Calculated properties

| Crystal | Symmetry | Theory | Result |
|---|---|---|---|
| CaSnN2 | Pna21 | r2SCAN meta-GGA | theoretical density 4.70 g/cm3; energy relative to the most stable decomposition products 25 meV atom⁻¹; cohesive energy of the solid 4.31 eV per atom |
| Fe<sub>3</sub>Ni<sub>2</sub> | P4/mmm | r²SCAN+rVV10 | volume 11.2 A^3/atom |